{"compound": "rhombohedral BiSc₃Te₂", "space_group": "R3̄m", "method": "r2SCAN meta-GGA", "phonon-limited resistivity at 300 K along the best direction in r2SCAN [μΩ cm]": 29.78, "ratio of the highest to the lowest resistivity by direction in r2SCAN": 1.27, "phonon-limited resistivity at 77 K by Ziman's formula in r2SCAN [μΩ cm]": 5.37, "rise of the phonon-limited resistivity with temperature at 300 K in r2SCAN [% per K]": 0.362, "Drude lifetime of the electrons at 300 K in r2SCAN [fs]": 17.1, "plasma energy in r2SCAN [eV]": 2.87}